AsPS8Sc2 (space group P1, #1) by r2SCAN+D3(BJ) → volume per atom 22.2 Å3/atom
Ag3BaTe3 (space group R-3, #148), neutral barium-site vacancy, 28-atom cell, μi = μi(pure element) by DFT-r2SCAN → E_f 5.15 eV
PuZn2 (space group Fd-3m, #227), hafnium-for-plutonium substitution, on 1 of 8 sublattice sites by MS-B86bl → mean density of states in a window of roughly ±0.4 eV centred on EF 1.579 states/eV per atom, DOS spin polarization near EF 67.38 %, net spin magnetic moment per cell 39.01 Bohr magnetons, largest single-site spin moment (m_max) 5.292 Bohr magnetons
PtCu3Al4 (space group Im-3m) by rVV10 → volume per atom 13.9 Å3/atom
Br6Li2Ru (space group P-31m, #162), nanosheet, 2 monolayers by r2SCAN+D3(BJ) → DOS spin polarization near EF -100 %, largest single-site spin moment (m_max) 1.450 Bohr magnetons
AlMoN3Zr(110) surface (space group I4mm, #107), slab thickness = 4.3 Å by DFT-PBEsol → work function Φ 3.17 eV
Cu2GaInSe2Te2(100) surface (space group C2, #5), slab thickness = 5.9 Å by DFT-HSE06 → CBM depth below vacuum 3.53 eV
CoPd5 (space group R32, #155), iridium-for-cobalt substitution, on 1 of 4 sublattice sites by PBEsol+DMFT → max. long-lived d moment (PM state) 1.867 Bohr magnetons, largest equal-time local magnetic moment of any d shell 1.985 Bohr magnetons